Computed values

crystal, case, functional, remark, result
Si dangling bond with two Ge back bonds and one Si back bond near the interface between a HfO2/SiO2 stack and Si0.75Ge0.25(001) strained to the Si lattice constant, "0.6 Å into the Si0.75Ge0.25 from interface 4, the lower (001) face of Si0.75Ge0.25 against SiO2, total charge 0, reaction: Si-F + H2O → Si-OH + HF", HSE06, one path at one site in one model; not checked against measurements, relative energy of the initial configuration (zero: neutral passivated defect alone + gaseous H2O) 0.45 eV; energy of the activated complex (ref. charge-neutral passivated site alone and free H2O) 2.09 eV; energy of the final state with respect to the neutral passivated site alone and a free H2O molecule 0.74 eV
a Ge dangling bond (backed by three O) near the interface of GeO2 on Ge(001), "3.7 Å into the amorphous GeO2 from interface 2, total charge 0, reaction: Ge-H + H2O → Ge-OH + H2", HSE06, one path at one site in one model; not checked against measurements, relative energy of the initial configuration (zero: neutral passivated defect alone + gaseous H2O) -0.41 eV; energy of the activated complex (ref. charge-neutral passivated site alone and free H2O) 1.96 eV
SiO2 on Si0.75Ge0.25(001) strained to Si, "Si dangling bond (backed by two Si and one Ge, a centre of the Pb family) near the interface, 0.9 Å into the Si0.75Ge0.25 from interface 1, total charge 0, reaction: Si-Cl + H2O → Si-OH + HCl", r2SCAN, one path at one site in one model; not checked against measurements, relative energy of the initial configuration (zero: neutral passivated defect alone + gaseous H2O) 0.08 eV; energy of the activated complex (ref. charge-neutral passivated site alone and free H2O) 0.76 eV; energy of the final state with respect to the neutral passivated site alone and a free H2O molecule 0.56 eV
a Si dangling bond (backed by three Si) near the interface of HfO2/SiO2 on Si(001), "0.6 Å into the Si from interface 4, the lower (001) face of Si against SiO2, total charge 0, reaction: Si-F + H2O → Si-OH + HF", r²SCAN+rVV10, one path at one site in one model; not checked against measurements, relative energy of the initial configuration (zero: neutral passivated defect alone + gaseous H2O) -0.01 eV; energy of the activated complex (ref. charge-neutral passivated site alone and free H2O) 1.31 eV; energy of the final state with respect to the neutral passivated site alone and a free H2O molecule 0.30 eV